{"compound": "hexagonal TiC", "space_group": "P-6m2", "lab value": "TiC (Fm-3m): formation enthalpy = -184.1 kJ/mol (298.15 K, oxygen bomb calorimetry)", "method": "TPSS", "remark": "doubtful: it includes the strain energy of another functional's geometry", "formation energy [eV/atom]": -0.31}
{"compound": "Ti3Co3Ge2Si", "space_group": "P-6", "method": "MACE-MPA-0 (machine-learned potential)", "formation energy [eV/atom]": -0.66}
{"compound": "orthorhombic ordered Ga0.5Al0.5As0.5Sb0.5", "space_group": "Pmm2", "method": "PET-OMAD-S (machine-learned potential)", "formation energy [eV/atom]": -0.22}
{"compound": "trigonal SrCd2As2", "space_group": "P-3m1", "method": "LDA", "formation energy [eV/atom]": -0.66}
{"compound": "CaSrRu2O6", "space_group": "Fm-3m", "method": "BLYP", "remark": "doubtful: it includes the strain energy of another functional's geometry", "formation energy [eV/atom]": -1.86}
{"compound": "orthorhombic Cd3MnS4", "space_group": "Pmm2", "method": "r2SCAN", "formation energy [eV/atom]": -0.90}
{"compound": "rhombohedral InAl2B2N5", "space_group": "R3m", "method": "PBEsol", "formation energy [eV/atom]": -0.63}
{"compound": "rhombohedral GaBNSb", "space_group": "R3m", "method": "PBEsol", "formation energy [eV/atom]": 0.02}
{"compound": "tetragonal SrCaGaNbO6", "space_group": "I-4", "method": "r2SCAN", "formation energy [eV/atom]": -3.00}
{"compound": "monoclinic Co2PdNi", "space_group": "P21/m", "method": "MACE-MPA-0 (machine-learned potential)", "formation energy [eV/atom]": 0.06}
{"compound": "orthorhombic Mg3Hf2O7", "space_group": "Cmc21", "method": "SevenNet-0 (machine-learned potential)", "formation energy [eV/atom]": -3.08}
{"compound": "trigonal MgZnAsCl", "space_group": "P3m1", "method": "PET-OMat-S (machine-learned potential)", "formation energy [eV/atom]": -0.61}
{"compound": "monoclinic Pt4PdNi3Si8", "space_group": "Pm", "method": "LDA", "formation energy [eV/atom]": -0.67}
{"compound": "orthorhombic ordered Zr0.5Ti0.5MoSi2", "space_group": "Pmm2", "method": "RPBE", "remark": "doubtful: it includes the strain energy of another functional's geometry", "formation energy [eV/atom]": -0.30}
{"compound": "trigonal ordered Bi2Se0.75S0.25", "space_group": "P3m1", "method": "PBEsol+D3", "remark": "doubtful: it includes the strain energy of another functional's geometry", "formation energy [eV/atom]": -0.17}
{"compound": "monoclinic ordered Hf0.5Ti0.5IrSi2", "space_group": "Pm", "method": "PET-MAD-S 1.6 (machine-learned potential)", "formation energy [eV/atom]": -0.52}
{"compound": "tetragonal ordered AgAl0.5In0.5Te2", "space_group": "I-4", "method": "r2SCAN", "formation energy [eV/atom]": -0.41}
{"compound": "rhombohedral LiCr2Ga3O8", "space_group": "R3m", "method": "PBE+U", "formation energy [eV/atom]": -2.21}
{"compound": "tetragonal NaAlH4", "space_group": "I-4m2", "lab value": "NaAlH4 (I41/a): formation enthalpy = -27 kcal/mol (298 K, crystalline)", "method": "PBE", "formation energy [eV/atom]": -0.05}
{"compound": "V10ZnSn7", "space_group": "P-31m", "method": "PBE", "formation energy [eV/atom]": 0.08}
{"compound": "trigonal TaBGe2", "space_group": "P3m1", "method": "PBEsol", "formation energy [eV/atom]": 0.28}
{"compound": "trigonal Hg2AsF", "space_group": "P3m1", "method": "PBEsol", "formation energy [eV/atom]": -0.38}
{"compound": "monoclinic AgCrWS4", "space_group": "P2/m", "method": "r2SCAN", "remark": "doubtful: it includes the strain energy of another functional's geometry", "formation energy [eV/atom]": -0.56}
{"compound": "RuPdTiSi6", "space_group": "P3m1", "method": "r2SCAN", "remark": "doubtful: it includes the strain energy of another functional's geometry", "formation energy [eV/atom]": -0.27}